At the r²SCAN level, tetragonal Zr2Zn2Al (I4/mmm) shows a bulk modulus of 107 GPa.
At the r²SCAN level, orthorhombic Ti3C2N (Immm) shows a net spin moment of 0.00 μB per atom.
According to r²SCAN, orthorhombic V2Al (Fmmm) (remark: the magnetic order is undecided) has a net spin moment of 0.00 μB per atom.
According to r²SCAN+DMFT at 600 K with a fixed double counting, cubic Ti6ZnSn (Pm-3) has a proportion of states on the magnetic ions at the poorer edge of the DMFT band gap, defined as 0 if the gap is absent or set by a broad band of 0.00 %.